{"compound": "LiAgClBr", "space_group": "P4/mmm", "system": "-2.4% biaxial strain in the (100) plane", "method": "PBE+D3", "average volume per atom [Å3/atom]": 20.8}
{"compound": "FeBiO₃", "space_group": "P4mm", "system": "(001)-plane biaxial strain: -0.8%", "measured": "FeBiO3 (perovskite): saturation moment per atom = 0.01 μB (in a saturating field, 5 K, weak ferromagnetism of canted antiferromagnet, epitaxial film, SQUID magnetometry)", "method": "mBJ", "total magnetic moment per atom [μB/atom]": 0.00}
{"compound": "MoW₂N₃", "space_group": "P-6m2", "method": "DFT (PBEsol)", "remark": "without LO-TO splitting", "highest Γ-point phonon frequency [cm^-1]": 503}
{"compound": "YSc₄N₅", "space_group": "Immm", "method": "r2SCAN meta-GGA", "bulk modulus K [GPa]": 201}
{"compound": "Ca₂SeTe", "space_group": "R3m", "method": "AM05", "average volume per atom [Å3/atom]": 39.0}
{"compound": "AgAu₃Pd₄", "space_group": "C2/m", "system": "(100)-plane biaxial strain: +3%", "method": "MACE-MPA-0 (machine-learned potential)", "strain-induced change in total energy [meV atom⁻¹]": 11.83, "mean in-plane stress (negative in compression) [GPa]": 3.424}
{"compound": "sinoite (Si₂N₂O)", "method": "HSE06@PBE", "theoretical band gap Eg [eV]": 6.40}
{"compound": "15R-ZnS", "method": "DFT (PBEsol)", "total energy with respect to the P63mc structure [meV atom⁻¹]": -0.14}